Computed values

Within r2SCAN meta-GGA, a neutral Ga monovacancy in Ga2In3As3Sb2 [I-4m2] (30 atoms per supercell, pure elements as reference) is found to have a defect formation energy of 2.87 eV.